Simulation summary

## MnPdSb4 [No. 10], ↑↑↓↓ spin order
HSEsol results
density of states N(E) averaged over approximately EF ± 0.4 eV: 0.357 states/eV per atom
maximum spin magnetic moment on a single atom: 3.191 Bohr magnetons

## TiCoGe [No. 189], +1.6% [0001] uniaxial strain
DFT-PBEsol results
density of states N(E) averaged over approximately EF ± 0.2 eV: 0.781 states/eV per atom
maximum spin magnetic moment on a single atom: 0.001 Bohr magnetons
E(ε) − E(0): 1.761 meV per atom
uniaxial stress (tension positive): 2.853 GPa

## Hf2Ti4NiSb [No. 6], -1.6% (100) biaxial strain
HSE12s results
computed VBM–CBM gap: 0.00 eV

## Ta6NbWC4N4 [No. 42], +2% [010] uniaxial strain
DFT-HSE06 results
computed VBM–CBM gap: 0.00 eV